Calculations on GdC4 (space group P21/c) with r2SCAN yield an energy of formation of -0.2 eV/atom.